tetragonal Mg7InSn2 (#139), (1 0 0) surface, 4.8 Å film / r2SCAN+D3(BJ) / E_vac − EF: 3.73 eV
tetragonal HfTi2Ga2 (#127), (1 0 0) surface, 14.4 Å film / HSE / E_vac − EF: 4.07 eV
tetragonal Y2SbTe (#123), (1 1 0) surface, 9.2 Å film / HSE (remark: doubtful) / E_vac − EF: 3.12 eV
tetragonal CaPt2Ga2 (#139), (1 0 0) surface, 4.1 Å film / r2SCAN+rVV10 / E_vac − EF: 3.77 eV
monoclinic PtNi6Zn2 (#12), (1 0 0) surface, 7.6 Å film / HSE (remark: doubtful) / E_vac − EF: 4.19 eV
orthorhombic TaNiP (#62), (0 1 0) surface, 5.3 Å film / HSE / E_vac − EF: 4.55 eV
ZnIr2Sn2 (P-3m1), (10-11) surface, 12.4 Å film / r2SCAN+rVV10 / E_vac − EF: 4.72 eV
tetragonal Rh2AgGa2 (#127), (1 0 0) surface, 7.1 Å film / HSEsol / E_vac − EF: 4.49 eV
tetragonal Mo2RuNi (#139), (1 0 0) surface, 3.8 Å film / HISS / E_vac − EF: 4.25 eV
rhombohedral Ir3Cu2 (#166), (10-11) surface, 9.2 Å film / r²SCAN / E_vac − EF: 5.09 eV
tetragonal Ru2NiGeSi2 (#123), (1 1 0) surface, 4.2 Å film / vdW-DF2 / E_vac − EF: 4.83 eV
cubic NiGe2 (nickel digermanide) (#225), (1 1 1) surface, 13.1 Å film / GAM / E_vac − EF: 4.24 eV
orthorhombic Au4Al (#65), (0 1 0) surface, 19.5 Å film / r²SCAN / E_vac − EF: 5.00 eV
tetragonal SrScPt2Zn (#119), (1 0 0) surface, 4.2 Å film / r²SCAN / E_vac − EF: 3.27 eV
tetragonal ordered Ca3Ga0.5Al0.5 (#139), (1 0 0) surface, 10.5 Å film / GGA-PBEsol / E_vac − EF: 2.91 eV
CuAuO2 (P63/mmc), (10-10) surface, 7.7 Å film / r2SCAN+D4 / E_vac − EF: 6.01 eV
rhombohedral MoGeO2 (#166), (11-20) surface, 8.4 Å film / HSE / E_vac − EF: 3.60 eV
cubic Mg3Gd (#225), (1 1 0) surface, 7.7 Å film / PBEsol+U (remark: not the ground state) / E_vac − EF: 3.66 eV
Mg4NiAu2 (R-3m), (10-10) surface, 3.9 Å film / rMS-RPBEl / E_vac − EF: 3.42 eV
orthorhombic Ba2Si (dibarium silicide) (#62), (0 1 0) surface, 5.3 Å film / r²SCAN (remark: doubtful) / E_vac − EF: 1.95 eV
orthorhombic CaYCu2Ga4 (#38), (1 1 0) surface, 7.1 Å film / LDA / E_vac − EF: 3.07 eV
tetragonal ordered Mg2.5Zn0.5Ga2 (#123), (1 1 0) surface, 9.3 Å film / LDA (remark: doubtful: the cells may differ in a second way, such as a distortion that only some of them made, so their differences needn't come from the stated change) / E_vac − EF: 4.01 eV
orthorhombic Ti2PtAl3 (#65), (1 0 0) surface, 9.5 Å film / rMS-RPBEl / E_vac − EF: 3.91 eV
orthorhombic Zr6NbRh5 (#71), (0 0 1) surface, 6.9 Å film / r2SCAN+SOC / E_vac − EF: 4.05 eV
tetragonal WIr2Al (#123), (1 1 0) surface, 4.0 Å film / HSE12s+SOC / E_vac − EF: 4.87 eV
orthorhombic Cr5Fe3 (#65), (0 1 0) surface, 3.9 Å film / r2SCAN+rVV10 (remark: doubtful: the cells may be in different spin or electronic states, so their differences needn't come from the stated change) / E_vac − EF: 4.83 eV
hexagonal Hf2GeN (#194), (11-20) surface, 6.4 Å film / GGA-PBEsol / E_vac − EF: 3.88 eV
tetragonal Nb2Au (#129), (1 0 0) surface, 8.4 Å film / r2SCAN+rVV10 / E_vac − EF: 3.80 eV
tetragonal RhPt3 (#139), (1 0 0) surface, 7.8 Å film / HSE12s / E_vac − EF: 5.58 eV
tetragonal HfVGe (#129), (1 0 0) surface, 11.0 Å film / GGA-PBEsol / E_vac − EF: 4.18 eV
tetragonal V7Sn (#139), (1 0 0) surface, 4.3 Å film / HSE / E_vac − EF: 4.23 eV
MnRh5In4 (P4/mmm), (110) surface, 6.7 Å film / GGA-PBEsol / E_vac − EF: 4.67 eV